Compound & Symmetry & System & Functional & Remark & Result \\
\hline
interstitial O in amorphous In-Zn oxide (In:Zn = 1:1) & - & at a site where it rests at charge 0 as a peroxide ion, with O bonded to Zn at 1.98 Å, Zn at 2.10 Å, In at 2.62 Å, and O bonded to Zn at 2.03 Å, In at 2.11 Å & DD-PBE0 & a learned potential made the glass; not checked against measurements, and a related check on crystals missed; a single hole may be bound too weakly; one site in one model & acceptor level (0/-) below E$_c$ 0.20 eV; double acceptor level (-/2-) below E$_c$ 1.36 eV; acceptor level (0/-) above E$_v$ 2.33 eV; double acceptor level (-/2-) above E$_v$ 1.17 eV \\
bare Cu(111) & - & HfCl4 adsorbed on a full inhibitor layer of acetylacetone (enol) (bound by Hacac → C5H7O2* + ½ H2; 2.7 per nm²), 1.48 nm² cell & r²SCAN+rVV10 & not checked against measurements; the inhibitors move aside, over an unknown barrier & E$_{ads}$ of the molecule (negative = bound) -2.15 eV \\
gas-phase dissociation W(CF3)F5⁺ (rearranged) → W(CF3)F4⁺ (rearranged) + F & - & - & ωB97M-V//ωB97X-D3(BJ) & not checked against measurements & dissociation energy at 0 K 4.24 eV \\
regular Zn–O bond near the interface between amorphous InGaZn$_4$O$_7$ and amorphous Al$_2$O$_3$ on top of it & - & 0.1 Å into the amorphous InGaZn4O7 from interface 2, total charge 0, reaction: Zn-O + H2O → Zn-OH + H-O & HISS & one path at one site in one model; the bonds that change differ from those named; an end point may not be fully relaxed; more than one step, with one saddle converged; not checked against measurements & energy barrier from the initial state to the transition state 1.02 eV \\
B in place of Ga at the 180° domain wall on (21-30) in wurtzite GaN & - & an IDB* with a kink every 2½ cells, whose step moves those kinks, charge 0, one defect per 87 Å² of wall & r²SCAN+rVV10 & not checked against measurements & domain-wall step barrier through the defect, easier direction 0.959 eV; activation energy for the domain wall to step through the defect (harder direction) 0.960 eV; overall activation energy for the domain wall to cross the defect, easier direction 1.399 eV; overall migration barrier of the domain wall past the defect in the harder direction 1.400 eV; pristine-wall migration barrier for the same area of wall 1.138 eV \\
TiN(001)/m-HfO$_2$(010)/TiN(001) stack with 3.7 extra O atoms per nm² & - & added O atom (bonded to 5 Ti at 2.10 to 2.24 Å; in the electrode's outer plane) at O on N's site (in the electrode's outer plane) in a stack & PBEsol ΔSCF on r²SCAN geometries & atoms' shifts narrowly missed their lab check; one small model of the interface; the shift's zero is unsure by a few tenths of an eV & BE(O 1s) − mean BE(O 1s in defect-free monoclinic HfO$_2$(010), 3–5.5 Å from the metal) -0.21 eV; initial-state O 1s binding-energy shift with respect to the mean peak position 3–5.5 Å from the metal in monoclinic HfO$_2$(010) without the defect 0.78 eV; final-state term of ΔE$_B$(O 1s) relative to the mean E$_B$ at 3–5.5 Å from the metal in defect-free monoclinic HfO$_2$(010) -0.99 eV \\
the gas-phase ion-pair formation e⁻ + AlMeI → AlMe⁺ + I⁻ + e⁻ & - & - & B2GP-PLYP-D3(BJ)//ωB97X-D3(BJ) & not checked against measurements & thermochemical reaction threshold ΔE(0 K) 6.98 eV \\
HF-promoted aqueous hydrolysis of the Si–H bond in a Si(SiH$_3$)$_3$-H cluster representing silicon & - & 3 additional explicit water molecules, 1 M etchant, associative mechanism & DLPNO-CCSD(T)/CBS//B3LYP-D4 plus ωB97M-V/SMD solvation & this method missed its lab check; the change with temperature is unreliable & log10 of the Eyring rate constant per bond (s⁻¹) at 80 °C and 1 M etchant -12.3 \\
bare (110) face of NiAl & - & surface Ni atom (bonded to 6 Al and 4 Ni, and to O of the adsorbate; 0.1 Å below the adsorbate-free surface's top heavy atom) beside reacted acetic acid (split into C2H3O (on Al and Ni) and OH (on Al and Ni)), adsorbed at a surface density of 1.08 × 10¹⁴ per cm² & RPBE ΔSCF on r²SCAN+rVV10 geometries & its lab check passed, but had no case like this; other products may be lower & Fermi-referenced Ni 2p3/2 XPS binding energy calibrated to a single measured peak 852.37 eV; E$_B$(Ni 2p3/2) − E$_B$(substrate Ni 2p3/2) -0.50 eV \\
diamond cubic Si & Fd-3m & Co on Si's site, charge -1, spin 1, about Cs symmetry, nucleus: Si with 1 Co at 2.31 Å and 3 Si at 2.34 to 2.35 Å, 2.31 Å from the atom with the most spin & r²SCAN on HSE06 geometries & the isotropic part lacks core polarization & isotropic hyperfine interaction with the ²⁹Si nucleus -16.9 MHz; ²⁹Si dipolar hyperfine coupling T (A∥ = a$_{iso}$ + 2T) -4.77 MHz \\
amorphous In-Ga-Zn oxide (In:Ga:Zn = 1:3:2) & - & Ga atom (bonded to 4 O; 2.93 Å from the defect) at interstitial H (charge -1; as H on metal; nearest metals Ga at 1.6 Å, Zn at 2.0 Å, Ga at 2.6 Å, Ga at 2.9 Å and Ga at 3.0 Å) & HSE06 on r²SCAN geometries & such values missed their lab check; a learned potential made the glass; usually not the lowest form at this charge & NQCC C_Q for Ga-71 18.4 MHz \\
polar orthorhombic (Pca21) ZrO2 with Al on 12.5% of the cation sites, Si on 6.25% of the cation sites and compensating vacancies on 3.12% of the O sites & - & stress-free, one quasi-random Zr26Al4Si2O62 cell & r²SCAN+rVV10 & the polar phase is strongly distorted; the cell is held, and may deform if free & average transverse effective charge Z*$_T$ of Al 3.43 e; average transverse effective charge Z*$_T$ of Zr 5.24 e; average transverse effective charge Z*$_T$ of Si 3.86 e; average transverse effective charge Z*$_T$ of O -2.54 e \\
H-doped (10$\bar{1}$3)[1$\bar{2}$10] symmetric tilt GB in hcp Ru & - & 1 solute atom per 0.67 nm² & r2SCAN meta-GGA & only its sign was checked against measurements; the host has moments that may be an artifact & Rice-Wang ΔW$_{sep}$ per solute, most favorable free-surface site on either side of the fracture (< 0 embrittling) -0.70 eV; change in ideal work of separation per area, solute in its most stable free-surface site on either side -0.17 J/m² \\
W$_{36}$Si$_{24}$N$_{40}$ in the amorphous state & - & melt-quenched, frozen ions & PBEsol + Kubo-Greenwood & the same calculation in r2SCAN missed its lab check on glasses; the true value may be far higher, owing to localization; such Si-rich glasses come out far too low; a learned potential made the glass & electrical resistivity in the T → 0 limit 409 μΩ-cm \\
Cl at the Σ3 (112)[1-10] symmetric tilt grain boundary in fcc Ir & - & one solute atom per 0.72 nm² & r2SCAN meta-GGA & this method missed its lab check & minimum segregation energy over all sites, relative to a substitutional site in bulk Ir (negative if bound) -1.72 eV \\
the gas-phase ion-pair formation e⁻ + GeF3(OH) → GeF3⁺ + OH⁻ + e⁻ & - & - & CCSD(T)//ωB97X-D3(BJ) & not checked against measurements & thermochemical reaction threshold ΔE(0 K) 12.81 eV \\